With HSE06 on r²SCAN geometries, we obtain for an O atom (bonded to 2 In and 1 Zn; 3.09 Å from the defect) at an O vacancy holding one H (charge +1; as H on metal; the missing O was bonded to 2 In and 2 Zn; nearest metals Zn at 1.9 Å, In at 2.1 Å, In at 2.5 Å, Zn at 3.0 Å and Ga at 3.4 Å) in amorphous 1:1:2 indium-gallium-zinc oxide (remark: such values missed their lab check; a learned potential made the glass) a NQCC C_Q for ¹⁷O of 5.73 MHz. Calculations on an O atom (bonded to 4 In; 2.96 Å from the defect) at an O vacancy holding two H (charge 0; as two H on metals; the missing O was bonded to 4 In; nearest metals In at 2.1 Å, In at 2.2 Å, In at 2.3 Å, In at 2.3 Å and In at 3.4 Å) in amorphous 10:1:1 indium-gallium-zinc oxide with DFT (r2SCAN) (remark: such values missed their lab check; a learned potential made the glass) yield a NQCC C_Q for ¹⁷O of 1.12 MHz and an electric field gradient asymmetry parameter of 0.15. Calculations on an O atom (bonded to 1 In, 1 Ga and 2 Zn at 1.92 to 2.26 Å) in amorphous InGaZnO₄ generated with a cooling rate of 270 K/ps (pristine, quenched model 3) with HSE06 on r²SCAN geometries (remark: such values missed their lab check; a learned potential made the glass) yield a NQCC C_Q for ¹⁷O of -1.07 MHz. With LAK on r²SCAN geometries, we obtain for an O atom (neighbours In at 2.07 Å (which has 6 O), In at 2.08 Å (5 O), In at 2.19 Å (3 O); 3.32 Å from the defect) at an O vacancy holding one H (charge -1; as H on metal; the missing O was bonded to 3 In; nearest metals In at 1.4 Å, In at 2.1 Å, In at 2.3 Å, Zn at 2.9 Å and Zn at 3.3 Å) in amorphous 4:2:3 indium-gallium-zinc oxide (remark: such values missed their lab check; a learned potential made the glass; it may ionize in a larger cell; metals trap two of the electrons, and in HSE06 such forms are almost never as stable as charge +1; the sign means little, as η is near 1) a NQCC C_Q for ¹⁷O of -4.13 MHz and an electric field gradient asymmetry parameter of 0.97. With LAK on r²SCAN geometries, we obtain for an O atom (bonded to 4 In; 2.90 Å from the defect) at interstitial H (charge +1; as a hydroxyl; nearest metals In at 2.6 Å, In at 2.6 Å, Ga at 2.8 Å, In at 2.8 Å and In at 3.2 Å) in amorphous ternary oxide containing indium and gallium in a mole ratio of 3 to 1 (remark: such values missed their lab check; a learned potential made the glass; includes a lasting rearrangement of the glass) a NQCC C_Q for ¹⁷O of -2.89 MHz. Calculations on an O atom (bonded to 3 In and 1 Zn; 2.97 Å from the defect) at interstitial H (charge +1; as a hydroxyl; nearest metals Zn at 2.5 Å, In at 2.5 Å, In at 2.7 Å, In at 2.7 Å and In at 2.8 Å) in amorphous ternary oxide containing indium and zinc in a mole ratio of 1 to 2 with LAK on r²SCAN geometries (remark: such values missed their lab check; a learned potential made the glass) yield a NQCC C_Q for ¹⁷O of 2.42 MHz. With LAK on r²SCAN geometries, we obtain for an O atom (bonded to 3 Ga; 3.15 Å from the defect) at interstitial H (charge -1; as a hydroxyl; nearest metals Ga at 2.4 Å, Zn at 2.6 Å, Zn at 2.6 Å, In at 2.8 Å and Ga at 2.9 Å) in amorphous 2:2:1 indium-gallium-zinc oxide (remark: such values missed their lab check; a learned potential made the glass; it may ionize in a larger cell; metals trap two of the electrons, and in HSE06 such forms are almost never as stable as charge +1) a NQCC C_Q for ¹⁷O of 4.41 MHz. With LAK on r²SCAN geometries, we obtain for an O atom (bonded to 1 In and 3 Zn; 3.04 Å from the defect) at an O vacancy holding one H (charge -1; as H on metal; the missing O was bonded to 4 Zn; nearest metals Zn at 1.1 Å, Zn at 1.6 Å, Zn at 2.2 Å, Zn at 3.2 Å and Zn at 3.3 Å) in amorphous 1:1:4 indium-gallium-zinc oxide (remark: such values missed their lab check; a learned potential made the glass; metals trap two of the electrons, and in HSE06 such forms are almost never as stable as charge +1; includes a lasting rearrangement of the glass) a NQCC C_Q for ¹⁷O of 2.57 MHz. Calculations on an O atom (bonded to 3 In and 1 Zn; 3.43 Å from the defect) at interstitial H (charge +1; as a hydroxyl; nearest metals Zn at 2.5 Å, Zn at 2.6 Å, Zn at 2.6 Å, Zn at 2.7 Å and Zn at 2.7 Å) in amorphous In-Zn oxide (In:Zn = 1:1) with LAK on r²SCAN geometries (remark: such values missed their lab check; a learned potential made the glass; the structure isn't a minimum in HSE06; includes a lasting rearrangement of the glass) yield a NQCC C_Q for ¹⁷O of -1.73 MHz. With LAK on r²SCAN geometries, we obtain for an O atom (bonded to 3 Ga; 2.16 Å from the defect) at interstitial H (charge -1; as a hydroxyl; nearest metals Ga at 2.3 Å, Zn at 2.4 Å, Ga at 2.5 Å, Ga at 2.6 Å and Ga at 2.7 Å) in amorphous Ga-Zn oxide (Ga:Zn = 5:1) (remark: such values missed their lab check; a learned potential made the glass; metals trap two of the electrons, and in HSE06 such forms are almost never as stable as charge +1; includes a lasting rearrangement of the glass) a NQCC C_Q for ¹⁷O of 5.16 MHz. With LAK on r²SCAN geometries, we obtain for an O atom (bonded to 2 In, 1 Ga and 1 Zn; 2.95 Å from the defect) at an O vacancy (charge +2; the missing O was bonded to 2 In and 1 Zn; nearest metals Zn at 2.2 Å, In at 2.3 Å, In at 2.7 Å, Zn at 3.2 Å and In at 3.3 Å) in amorphous 5:1:3 indium-gallium-zinc oxide (remark: such values missed their lab check; a learned potential made the glass) a NQCC C_Q for ¹⁷O of 2.69 MHz. With LAK on r²SCAN geometries, we obtain for an O atom (bonded to 2 In and 2 Zn at 1.93 to 2.28 Å) in amorphous 1:3:2 indium-gallium-zinc oxide (pristine, quenched model 1) (remark: such values missed their lab check; a learned potential made the glass) a NQCC C_Q for ¹⁷O of 2.59 MHz. Calculations on an O atom (bonded to 2 Ga and 1 Zn; 3.38 Å from the defect) at interstitial H (charge +1; as a hydroxyl; nearest metals Ga at 2.4 Å, Ga at 2.5 Å, Ga at 2.5 Å, Zn at 2.6 Å and Zn at 2.7 Å) in amorphous Ga-Zn oxide (Ga:Zn = 1:1) with HSE06 on r²SCAN geometries (remark: such values missed their lab check; a learned potential made the glass) yield a NQCC C_Q for ¹⁷O of -5.26 MHz. Calculations on an O atom (bonded to 3 In and 1 Ga; 2.74 Å from the defect) at an O vacancy holding two H (charge 0; as two H on metals; the missing O was bonded to 3 In and 1 Zn; nearest metals In at 2.0 Å, In at 2.2 Å, In at 2.3 Å, Zn at 3.1 Å and Ga at 3.6 Å) in amorphous 2:1:1 indium-gallium-zinc oxide with HSE06 on r²SCAN geometries (remark: such values missed their lab check; a learned potential made the glass) yield a NQCC C_Q for ¹⁷O of 2.53 MHz. With LAK on r²SCAN geometries, we obtain for an O atom (bonded to 1 In and 2 Ga; 3.50 Å from the defect) at an O vacancy (charge +2; the missing O was bonded to 1 In and 2 Ga; nearest metals Ga at 2.0 Å, In at 2.4 Å, Ga at 2.6 Å, Zn at 2.6 Å and In at 3.2 Å) in amorphous 1:2:1 indium-gallium-zinc oxide (remark: such values missed their lab check; a learned potential made the glass; includes a lasting rearrangement of the glass) a NQCC C_Q for ¹⁷O of 3.65 MHz. With DFT (r2SCAN), we obtain for an O atom (bonded to 2 Ga and 1 Zn; 2.56 Å from the defect) at an O vacancy (charge +2; the missing O was bonded to 1 In, 1 Ga and 2 Zn; nearest metals Ga at 1.9 Å, In at 2.4 Å, Zn at 2.4 Å, Zn at 2.9 Å and Zn at 3.0 Å) in amorphous 3:1:2 indium-gallium-zinc oxide (remark: such values missed their lab check; a learned potential made the glass; includes a lasting rearrangement of the glass) a NQCC C_Q for ¹⁷O of 3.27 MHz and an electric field gradient asymmetry parameter of 0.69.